Computed values

| Crystal | Case | Functional | Remark | Result |
|---|---|---|---|---|
| α-quartz SiO2 | defect pair of a tin-for-silicon substitution and an interstitial fluorine atom, charge -1, atom: F with 1 Sn at 1.99 Å and 2 O at 2.47 to 2.57 Å, part of the defect | r2SCAN ΔSCF | such values missed their lab check, which had only other elements | core-level F 1s binding-energy shift (relative to F on O's site at charge +1) -7.54 eV; initial-state part of the F 1s shift (relative to F on O's site at charge +1) -6.89 eV; final-state (screening) part of the F 1s shift (relative to F on O's site at charge +1) -0.65 eV |
| Si(100)-(2×1) with two H atoms per dimer, one at each end | F atom (in C4F5; bonded to C; F-C 1.31 Å; one of 4 alike) of reacted hexafluorobutadiene (split into C4F5 (on Si) and F (on Si)), adsorbate coverage of 0.85 per nm² | HSE06 ΔSCF on r2SCAN+rVV10 geometries | not checked against measurements; other products may be lower | core-level F 1s binding-energy shift (relative to F bonded to C in gaseous C4F6, 1.31 Å from its heavy neighbour) -1.97 eV |
| a-HfO2 (6.7 OH/nm²) | F atom (bonded to H; accepting an H bond from O) of intact adsorbed HF, adsorbate coverage of 0.84 per nm² | PBEsol ΔSCF on r2SCAN+rVV10 geometries | not checked against measurements; one small patch, and a learned potential made the glass; partly dissociated, with a bond stretched by over 18%; at best metastable, as a reacted form is lower | core-level F 1s binding-energy shift (relative to F bonded to H in gaseous HF) -5.03 eV |
| a-Al2O3 (7.2 OH/nm²) | F atom (in HF, which has no bond to the surface; bonded to H; donating an H bond to O) of reacted SF4 (split into F2OS (with O from the slab, with no bond to the surface), HF (with H from the slab, with no bond to the surface) and F (on Al)), adsorbate coverage of 0.90 per nm² | PBEsol ΔSCF on r2SCAN+rVV10 geometries | not checked against measurements; one small patch, and a learned potential made the glass; the surface is metastable, as it has a lower form; other products may be lower | core-level F 1s binding-energy shift (relative to F bonded to S in gaseous SF4, the mean over its unlike such atoms) -3.30 eV |
| O-covered Mo(110) (0.50 ML, threefold sites, 2×1) | F atom (bonded to 3 Mo of the surface) of reacted HF (split into F (on Mo) and H (on Mo)), adsorbate coverage of 0.89 per nm² | RPBE ΔSCF on r2SCAN+rVV10 geometries | not checked against measurements; other products may be lower | core-level F 1s binding-energy shift (relative to F bonded to H in gaseous HF, after adding the adsorbate-free surface's work function) -4.74 eV |
| Ru(0001) with one hcp-bound O atom per four top-layer Ru atoms (2×2 periodicity) | F atom (bonded to N; one of 3 alike) of intact adsorbed NF3, adsorbate coverage of 0.99 per nm² | RPBE ΔSCF on r2SCAN+rVV10 geometries | not checked against measurements; at best metastable, as a reacted form is lower | core-level F 1s binding-energy shift (relative to F bonded to N in gaseous NF3, after adding the adsorbate-free surface's work function) -3.49 eV |
| bare RuAl(110) | F atom (bonded to Al and Ru of the surface; one of 2 alike) of reacted SF6 (split into F3S (on Ru), 2 × F (on Al and Ru) and F (on Al)), coverage 1.00 per nm² | r2SCAN ΔSCF on r2SCAN+rVV10 geometries | not checked against measurements; other products may be lower | core-level F 1s binding-energy shift (relative to F bonded to S in gaseous SF6, after adding the adsorbate-free surface's work function) -6.19 eV; initial-state part of the F 1s shift (relative to F bonded to S in gaseous SF6, after adding the adsorbate-free surface's work function) -2.43 eV; final-state (screening) part of the F 1s shift (relative to F bonded to S in gaseous SF6, after adding the adsorbate-free surface's work function) -3.76 eV |
| a-InGaZnO4 (6.9 OH/nm²) | F atom (bonded to Mo, and to In of the surface; one of 2 alike) of intact adsorbed MoF6, adsorbate coverage of 0.86 per nm² | HSE06 ΔSCF on r2SCAN+rVV10 geometries | not checked against measurements; one small patch, and a learned potential made the glass; the surface is metastable, as it has a lower form; at best metastable, as a reacted form is lower; a bond of the surface opens | core-level F 1s binding-energy shift (relative to F bonded to Mo in gaseous MoF6) -3.76 eV |